## fluorine-passivated α-Al2O3(0001) with 10.2 fluorine atoms per nm², top Al atom (originally bonded to 3 F and 3 O) carrying 1 Cl (the surface has 1 F fewer), reconstructed surface, 1.37 nm² cell
r2SCAN+rVV10 results
remark: the surface has many rebuilt forms, and lower ones may exist
distance the Al atom is displaced outwards: 0.01 angstrom